Calculated properties

r²SCAN gives Zr3Ni4Bi2Sb2 [I-42m] (remark: signs depend on the cell's orientation) a piezoelectric strain coefficient (d14) of -1.8 pC/N and a piezoelectric strain coefficient (d36) of -1.3 pC/N.
r²SCAN+rVV10 and r²SCAN predicts that AgZnGaTe3 [Cm, no. 8] (remark: signs depend on the cell's orientation) has a piezoelectric strain coefficient (d11) of 0.1 pC/N, a piezoelectric strain coefficient (d12) of -0.6 pC/N, a piezoelectric strain coefficient (d13) of 0.3 pC/N, a piezoelectric strain coefficient (d15) of 0.5 pC/N, a piezoelectric strain coefficient (d24) of 2.0 pC/N and a piezoelectric strain coefficient (d26) of -4.6 pC/N.
r²SCAN predicts that Ba2Lu2O5 [Ima2, no. 46] (remark: signs depend on the cell's orientation) has a piezoelectric strain coefficient (d15) of -4.6 pC/N, a piezoelectric strain coefficient (d24) of -1.3 pC/N, a piezoelectric strain coefficient (d31) of -7.7 pC/N, a piezoelectric strain coefficient (d32) of 0.8 pC/N and a piezoelectric strain coefficient (d33) of 3.6 pC/N.
r²SCAN+U and HSE06 predicts that tetragonal perovskite PbVO3 (remark: signs depend on the cell's orientation) has a piezoelectric strain coefficient (d15) of 17.5 pC/N, a piezoelectric strain coefficient (d31) of -1.7 pC/N and a piezoelectric strain coefficient (d33) of 38.9 pC/N.
r²SCAN+rVV10 and r²SCAN gives Sr4GeP4 [P-43n, no. 218] (remark: signs depend on the cell's orientation) a piezoelectric strain coefficient (d14) of 2.2 pC/N.
r²SCAN+rVV10 and r²SCAN gives ZnBeTe2 [Pmn2_1, no. 31] (remark: signs depend on the cell's orientation) a piezoelectric strain coefficient (d15) of 3.4 pC/N, a piezoelectric strain coefficient (d24) of -2.2 pC/N, a piezoelectric strain coefficient (d31) of 1.1 pC/N, a piezoelectric strain coefficient (d32) of -1.5 pC/N and a piezoelectric strain coefficient (d33) of 0.2 pC/N.
r²SCAN+rVV10 and r²SCAN gives MgGaAlTe3Se [P1, no. 1] (remark: signs depend on the cell's orientation) a piezoelectric strain coefficient (d21) of 1.2 pC/N, a piezoelectric strain coefficient (d22) of -1.3 pC/N, a piezoelectric strain coefficient (d23) of 0.0 pC/N, a piezoelectric strain coefficient (d24) of 0.8 pC/N, a piezoelectric strain coefficient (d25) of 3.4 pC/N and a piezoelectric strain coefficient (d26) of -0.1 pC/N.
r²SCAN predicts that Zn2ScSbO6 [R3, no. 146] (remark: signs depend on the cell's orientation) has a piezoelectric strain coefficient (d11) of -1.1 pC/N, a piezoelectric strain coefficient (d14) of -1.0 pC/N, a piezoelectric strain coefficient (d15) of -5.7 pC/N, a piezoelectric strain coefficient (d22) of 0.4 pC/N, a piezoelectric strain coefficient (d31) of -2.7 pC/N and a piezoelectric strain coefficient (d33) of 1.4 pC/N.